| crystal | case | theory | remark | result |
|---|---|---|---|---|
| CH3 adsorbed on the Rh(211) surface with 1.7 preadsorbed Cp ligands per nm² | 1.78 nm² cell | optB88-vdW//rev-vdW-DF2 | the same calculation in rev-vdW-DF2 missed its lab check on clean surfaces; the search may have missed a lower arrangement of the layer | adsorption energy (negative if bound) -2.31 eV |
| Mo(acac)3 adsorbed on Mo(110) precovered with 3.4 C2H5 per nm² | 1.75 nm² cell, acac: acetylacetonate | RPBE//rev-vdW-DF2 | the same calculation in rev-vdW-DF2 missed its lab check on clean surfaces | adsorption energy (negative if bound) 2.16 eV; change in adsorption energy from the clean surface (positive if weaker) 4.15 eV |
| IrF6 adsorbed on the Ir (100) facet | - | r²SCAN+rVV10//rev-vdW-DF2 | the same calculation in rev-vdW-DF2 missed its lab check | adsorption energy (negative if bound) -2.87 eV; formation energy (against Ir(s), HF(g) and H2(g)) 3.03 eV |
| AlH3(N(CH3)3) on Al/Ni-terminated NiAl(110) with 3.2 PF3 nm⁻² preadsorbed | 0.94 nm² cell | rev-vdW-DF2 | this method missed its lab check on clean surfaces | adsorption energy (negative if bound) -2.07 eV; change in adsorption energy from the clean surface (positive if weaker) -0.13 eV |
| CH3NC(CH3)NCH2 adsorbed on Ru(10-15) precovered with 17.7 Si per nm² | 1.35 nm² cell | optB88-vdW//rev-vdW-DF2 | the same calculation in rev-vdW-DF2 missed its lab check on clean surfaces; an adsorbed state may be short-lived; the layer is metastable | adsorption energy (negative if bound) -3.51 eV; change in adsorption energy from the clean surface (positive if weaker) 0.19 eV |
| atomic N adsorbed on bare Si(111), with adatoms and rest atoms (2×2) | coverage 0.65 per nm² | ωB97M-V//r²SCAN+rVV10 | the same calculation in r2SCAN+rVV10 missed its lab check | adsorption energy (negative if bound) -5.19 eV; adsorption energy (against half a free N2 molecule) -0.18 eV |